Computed values

Mn7Fe in Fm-3m / DFT-PBEsol / cell parameter a: 6.918 Å
ordered In$_{0.125}$Ga$_{0.5}$Al$_{0.375}$As in #6, $\mathrm{Fe_{Ga}}$ defect (site 4 of 4), 1 of 16 replaced / DFT-r2SCAN / cell parameter a: 7.011 Å / lattice parameter b: 4.047 Å / c: 13.43 Å / mean distance between the dopant and its 4 nearest neighbours: 2.451 Å / per-atom volume change ΔV/V$_0$: -0.044 %
Ag$_2$GaGeTe$_4$ in #82 / DFT-r2SCAN / cell parameter a: 6.404 Å / c: 12.43 Å
NbW3S6Te2 in P3m1, Cl substituting for S (site 2 of 6), 1 in 18 / r²SCAN+D3(BJ) / cell parameter a: 3.291 Å / c: 25.21 Å / mean distance between the dopant and its 3 nearest neighbours: 2.511 Å / per-atom volume change ΔV/V$_0$: -0.889 %